DFT results

SrRuFeO6 (P312), (11-20) surface, 10.1 Å film by PBEsol+DMFT → highest long-lived on-site d-electron moment in the paramagnetic (PM) phase 3.649 Bohr magnetons, largest instantaneous d-electron local moment 3.789 Bohr magnetons
LaNiO3 (R-3c), V substituting for Ni, 12.5% V by PBEsol+DMFT → highest long-lived on-site d-electron moment in the paramagnetic (PM) phase 1.590 Bohr magnetons, largest instantaneous d-electron local moment 1.741 Bohr magnetons
MnCo<sub>2</sub>Al intermetallic (Fm-3m), As on the Al site, on 1 of 8 sublattice sites by PBEsol+DMFT → highest long-lived on-site d-electron moment in the paramagnetic (PM) phase 3.293 Bohr magnetons, largest instantaneous d-electron local moment 3.503 Bohr magnetons
cesium rubidium iron fluoride (Cs<sub>2</sub>RbFeF<sub>6</sub>) (Fm-3m), (110) surface plane, 6.5 Å thin film by PBEsol+DMFT → highest long-lived on-site d-electron moment in the paramagnetic (PM) phase 4.810 Bohr magnetons, largest instantaneous d-electron local moment 4.828 Bohr magnetons
ScTiCo2 (Fm-3m) by PBEsol+DMFT → highest long-lived on-site d-electron moment in the paramagnetic (PM) phase 0.327 Bohr magnetons, largest instantaneous d-electron local moment 1.622 Bohr magnetons, ratio of the quasiparticle effective mass to the band mass 1.517
vanadium aluminum oxide (VAlO<sub>3</sub>) (P2<sub>1</sub>/m), (100) surface plane, 19.6 Å thin film by PBEsol+DMFT (remark: not the ground state) → highest long-lived on-site d-electron moment in the paramagnetic (PM) phase 1.964 Bohr magnetons, largest instantaneous d-electron local moment 2.198 Bohr magnetons
ruthenium nickel silicide (RuNi<sub>4</sub>Si<sub>10</sub>) (C2/m), Pt on the Ni site (site 2 of 2), on 1 of 12 sublattice sites by PBEsol+DMFT → highest long-lived on-site d-electron moment in the paramagnetic (PM) phase 0.040 Bohr magnetons, largest instantaneous d-electron local moment 1.343 Bohr magnetons
rhodium silver fluoride (RhAg<sub>2</sub>F<sub>8</sub>) (C2/m), (100) surface plane, 9.6 Å thin film by PBEsol+DMFT → highest long-lived on-site d-electron moment in the paramagnetic (PM) phase 0.904 Bohr magnetons, largest instantaneous d-electron local moment 1.425 Bohr magnetons, ratio of the quasiparticle effective mass to the band mass 1.361
Cs<sub>2</sub>MoCl<sub>4</sub>Br<sub>2</sub> (I4/mmm) by PBEsol+DMFT → highest long-lived on-site d-electron moment in the paramagnetic (PM) phase 1.874 Bohr magnetons, largest instantaneous d-electron local moment 2.278 Bohr magnetons
Ta<sub>3</sub>W<sub>2</sub>Fe intermetallic (P4/mmm), Al on the Fe site, on 1 of 4 sublattice sites by PBEsol+DMFT → highest long-lived on-site d-electron moment in the paramagnetic (PM) phase 0.893 Bohr magnetons, largest instantaneous d-electron local moment 1.924 Bohr magnetons
iron germanide (FeGe<sub>2</sub>) (I4/mcm), Zr on the Fe site, on 1 of 8 sublattice sites by PBEsol+DMFT → highest long-lived on-site d-electron moment in the paramagnetic (PM) phase 1.255 Bohr magnetons, largest instantaneous d-electron local moment 2.026 Bohr magnetons
Mn<sub>4</sub>Ni<sub>3</sub>Pd intermetallic (I4/mmm) by PBEsol+DMFT → highest long-lived on-site d-electron moment in the paramagnetic (PM) phase 3.660 Bohr magnetons, largest instantaneous d-electron local moment 3.787 Bohr magnetons
SrIrNiZn intermetallic, (11-20)-oriented slab, approx. thickness 8 Å, Pt instead of the outermost Ir by PBEsol+DMFT → highest long-lived on-site d-electron moment in the paramagnetic (PM) phase 0.190 Bohr magnetons, largest instantaneous d-electron local moment 0.979 Bohr magnetons, ratio of the quasiparticle effective mass to the band mass 1.349
alpha-Cr<sub>5</sub>Al<sub>8</sub> (R3m), Mo on the Cr site (next to 3 Al and 9 Cr), on 1 of 10 sublattice sites by PBEsol+DMFT → highest long-lived on-site d-electron moment in the paramagnetic (PM) phase 1.580 Bohr magnetons, largest instantaneous d-electron local moment 2.524 Bohr magnetons
silver chromium oxide (Ag<sub>2</sub>CrO<sub>2</sub>) (P-3m1), neutral O-site vacancy, periodic cell with 35 atoms by PBEsol+DMFT → highest long-lived on-site d-electron moment in the paramagnetic (PM) phase 3.053 Bohr magnetons, largest instantaneous d-electron local moment 3.216 Bohr magnetons
chromium manganese oxide (CrMnO<sub>4</sub>) (Cmcm), In on the Cr site, on 1 of 6 sublattice sites by PBEsol+DMFT (remark: not the ground state) → highest long-lived on-site d-electron moment in the paramagnetic (PM) phase 4.454 Bohr magnetons, largest instantaneous d-electron local moment 4.521 Bohr magnetons